Within HSE06 + spin-orbit coupling, p-type transport in SrS₂ (I4/mcm) is found to have a Seebeck coefficient at 600 K and a carrier concentration of 1e+18 cm⁻³ of 539 μV/K, a Seebeck coefficient at 600 K and a carrier concentration of 1e+19 cm⁻³ of 342 μV/K, a Seebeck coefficient at 600 K and a carrier concentration of 1e+20 cm⁻³ of 162 μV/K and a Seebeck coefficient at 600 K and a carrier concentration of 1e+21 cm⁻³ of 57 μV/K.

Within r2SCAN + spin-orbit coupling, CB electrons in TlTi₂C MAX phase (remark: The undoped crystal's own electrons and holes change the coefficient by 10 μV/K or more up to 10²¹ per cm³ at 300 K, up to 10²¹ at 600 K and up to 10²¹ at 900 K, and the second set's often at heavier doping and lower temperature too. Those values, of which some even have their sign reversed, hang on the overlap, and on giving electrons and holes the same relaxation time. r2SCAN can close a real gap. HSE06 gives these bands no gap) is found to have a Seebeck coefficient at 600 K and a carrier concentration of 1e+18 cm⁻³ of 21 μV/K, a Seebeck coefficient at 600 K and a carrier concentration of 1e+19 cm⁻³ of 21 μV/K, a Seebeck coefficient at 600 K and a carrier concentration of 1e+20 cm⁻³ of 20 μV/K and a Seebeck coefficient at 600 K and a carrier concentration of 1e+21 cm⁻³ of 19 μV/K.